monoclinic HfO2 [P21/c], C on O's site next to Nb on Hf's site, charge -1, on the O site with 4 Hf at 2.14 to 2.25 Å; r2SCAN meta-GGA (remark: such values missed their lab check, which had only other elements; the frozen core may make Hf's shifts 10 to 20% too large); Hf 4f XPS binding energy shift from the pristine host (initial-state approximation, one atom 2.6 Å away from the defect center): -0.59 eV; Hf 4f XPS binding energy shift from the pristine host (initial-state approximation, one atom 2.7 Å away from the defect center): -0.55 eV; Hf 4f XPS binding energy shift from the pristine host (initial-state approximation, one atom 3.0 Å away from the defect center): -0.46 eV